Q: What does r²SCAN give for the point defect Mo<sub>Si</sub> in TiSi<sub>2</sub> (titanium disilicide) (Cmcm) (most stable of the symmetry-inequivalent sites)?
A: The Bader charge of Mo is -0.12 e, the magnetic moment of Mo is 0 μB, the relaxation volume is 6.7 Å³, the shortest Mo-Si distance is 2.57 Å and the shortest Mo-Ti distance is 2.64 Å.

Task: estimate the r²SCAN result for diffusion of interstitial molybdenum in Ti<sub>3</sub>SiC<sub>2</sub> (titanium silicon carbide) (P6<sub>3</sub>/mmc).
Answer: Bader charge of Mo (at the transition state) -0.54 e, magnetic moment of Mo (at the transition state) 0 μB, relaxation volume (at the transition state) 15.0 Å³, shortest Mo-Si distance (at the transition state) 2.41 Å and shortest Mo-Ti distance (at the transition state) 2.47 Å

Task: estimate the r²SCAN result for the Se<sub>S</sub>-Ti<sub>Mo</sub> complex in 2H-molybdenum disulfide (polytype 2H, measured unit-cell dimensions, charge q = -2).
Answer: Bader charge of Mo (mean over 2 atoms 4.1 Å from the defect's centre) 1.21 e